{"formula": "amorphous SiO2 with 4.1 OH per nm²", "case": "tetrakis(ethylmethylamido)hafnium adsorbed on a full inhibitor layer of bis(dimethylamino)dimethylsilane (bound by SiMe2(NMe2)2 + H* → SiC4H12N* + C2H7N; 2.1 per nm²), 1.45 nm² cell, gas at 10 Pa", "xc": "transition-state theory on ωB97M-V//r²SCAN+rVV10", "remark": "not checked against measurements; one patch of a glass that a learned potential made; the slab has a lower form; with estimated vibrations", "log10 of the equilibrium fractional coverage by the intact molecule, ignoring reactions (250 °C)": -8.9}
{"formula": "amorphous InGaZnO4 (cooled at 3 K/ps)", "case": "O atom (bonded to 3 In and 1 Zn at 1.89 to 2.29 Å), defect-free, quenched sample 7", "xc": "HSE06 on r²SCAN geometries", "remark": "such values missed their lab check; a learned potential made the glass", "quadrupole coupling C_Q of ¹⁷O [MHz]": 1.27}
{"formula": "vacant O site near the boundary between non-crystalline HfO2 and non-crystalline SiO2", "case": "2.7 Å into the amorphous HfO2 from interface 1, total charge 0, reaction: the O vacancy + H2 → 2 H on its cations", "xc": "r²SCAN+rVV10", "remark": "one path at one site in one model; not checked against measurements", "forward barrier [eV]": 0.13, "reverse barrier [eV]": 2.63, "reaction energy (final less initial state) [eV]": -2.50}
{"formula": "non-crystalline In–Ga–Zn oxide with [In]:[Ga]:[Zn] = 2:2:1", "case": "O atom (of a hydroxyl; neighbours Ga at 1.89 Å (which has 4 O), Zn at 2.15 Å (5 O); H at 0.967 Å; 0.97 Å from the defect) at interstitial H (charge +1; as a hydroxyl; nearest metals Ga at 2.3 Å, Zn at 2.6 Å, Ga at 2.9 Å, In at 3.1 Å and Ga at 3.2 Å)", "xc": "HSE06 on r²SCAN geometries", "remark": "such values missed their lab check; a learned potential made the glass; includes a lasting rearrangement of the glass", "quadrupole coupling C_Q of ¹⁷O [MHz]": 7.39, "field-gradient asymmetry η": 0.78}
{"formula": "post-abstraction complex for TiBr4 + CH3 → TiBr3 + CH3Br (gas phase)", "case": "spin doublet", "xc": "r²SCAN-D4//ωB97X-D3(BJ)", "remark": "not checked against measurements", "enthalpy at 298 K relative to the separated reactants [kJ/mol]": 4.3}
{"formula": "disordered RuO2 layer on Ru(0001), with 3.8 OH per nm² (a model of ruthenium's native oxide)", "case": "reaction O-H* + Ru(tmm)(CO)3 → O-Ru(CO)3(tmm·H)* (Ru(tmm)(CO)3 = tricarbonyl(trimethylenemethane)ruthenium) at a full inhibitor layer of acetic acid (bound by AcOH + OH* → C2H3O2* + H2O; 3.8 per nm²), less one molecule per cell,, 1.57 nm² cell, gas at 10 Pa", "xc": "transition-state theory on r²SCAN+rVV10", "remark": "not checked against measurements; one patch of a glass that a learned potential made; other bonds change too; the product can fall back, so it assumes a further step that takes 1 s; the reference layer relaxed to a lower form; with estimated vibrations", "log10 of the net rate per site in s⁻¹, ignoring competing reactions (150 °C)": -12.2, "log10 of the net rate per site in s⁻¹, ignoring competing reactions (250 °C)": -12.6, "log10 of the net rate per site in s⁻¹, ignoring competing reactions (350 °C)": -12.8}
{"formula": "fluorinated α-Al2O3(0001), with 10.2 F per nm²", "case": "ligand transfer F* + SiCl4 → Cl* + SiFCl3, which hands Cl to a top Al atom (originally bonded to 2 O and 2 F), 1.37 nm² cell", "xc": "rev-vdW-DF2//r²SCAN+rVV10", "remark": "not checked against measurements; the starting site has a lower form", "adsorption energy before reaction (negative if bound) [eV]": -0.24, "reaction energy (from the separated reactants to the separated products) [eV]": -0.27, "reaction energy (from the separated reactants to the adsorbed products, before desorption) [eV]": -0.65, "desorption energy of the gaseous product [eV]": 0.37}
{"formula": "one Sn atom on free-standing monolayer 1H-MoTe2 with two Te vacancies, one in each face and as close as they can be", "case": "at the transition state for passing through", "xc": "r²SCAN+rVV10", "distance from the sheet's mid-plane [Å]": 1.88, "Bader charge of Sn [e]": 0.07, "Hirshfeld moment of Sn [μB]": 0.58, "net spin moment [μB]": 2, "shortest Sn-Mo distance [Å]": 2.71, "deformation energy of the sheet [eV]": 1.49}
{"formula": "titanium carbosilicide", "sg": "P6_3/mmc", "case": "Ru_{i} migration", "xc": "r2SCAN", "Bader charge of Ru (at the transition state) [e]": -1.70, "magnetic moment of Ru (at the transition state) [μB]": 0.0, "relaxation volume (at the transition state) [Å³]": 15.0, "shortest Ru-Si distance (at the transition state) [Å]": 2.27, "shortest Ru-Ti distance (at the transition state) [Å]": 2.59}
{"formula": "free-standing monolayer GeS (puckered)", "xc": "dielectric-dependent range-separated hybrid r²SCAN", "calculated band gap [eV]": 3.46}
{"formula": "molybdenum monocarbide", "sg": "P-6m2", "case": "Al impurity, chemical-potential range limited by precipitation of the pure elements or by vacancies forming spontaneously, without other compounds as competing phases", "xc": "optB86b-vdW on r²SCAN geometries", "remark": "not checked against measurements", "equilibrium activation energy of diffusion as an interstitial, from its most stable site (Mo-rich) [eV]": 4.56, "equilibrium activation energy of diffusion as an interstitial, from its most stable site (C-rich) [eV]": 5.01}
{"formula": "wolfram", "sg": "Im-3m", "case": "B_{i} migration", "xc": "r²SCAN + harmonic transition-state theory", "remark": "this method missed its lab check on diffusivities", "log10 of the diffusivity in m²/s (100 °C)": -29.6, "log10 of the diffusivity in m²/s (400 °C)": -19.3, "log10 of the diffusivity in m²/s (800 °C)": -14.6, "activation energy of diffusion (Arrhenius slope at 400 °C) [eV]": 1.71, "log10 of the diffusion prefactor D0 in m²/s (400 °C)": -6.5}
{"formula": "oxygen interstitial close to the SiO2/Si3N4 interface", "case": "2.9 Å from interface 1 in a-Si3N4, bonded to 2 Si for q = +1 and to 2 Si for q = -2", "xc": "HISS", "remark": "one site in one model; includes a wider rearrangement of the stack; not converged with the cell's size; the same calculation in HSE06 missed its lab check", "effective correlation energy U (charge 0) [eV]": 2.90, "effective correlation energy U (charge -1) [eV]": -0.41}
{"formula": "β-moly disilicide", "sg": "P6_222", "case": "chlorine in an interstitial position", "xc": "r2SCAN", "distance from the Cl atom to its nearest neighbour, Si (charge +1) [Å]": 2.13, "distance from the Cl atom to its nearest neighbour, Si (charge -1) [Å]": 2.06}
{"formula": "Al2O3 layer on the (001) surface of silicon", "case": "Si atom (bonded to 1 O at 1.66 Å and 3 Si at 2.33 to 2.39 Å; 0.7 Å into the Si from the interface) in a stack", "xc": "HSE06 ΔSCF", "remark": "atoms' shifts narrowly missed their lab check; one small model of the interface; the frozen core made Si's shifts 12% too large in test molecules", "core-level Si 2p binding-energy shift (relative to the mean line inside the Si) [eV]": 0.89}
{"formula": "the reaction CCCHCHO* + O* → CCCHCO* + OH* on Cu(111)", "xc": "rev-vdW-DF2", "remark": "not checked against measurements", "reaction energy (each species adsorbed separately) [eV]": 0.27}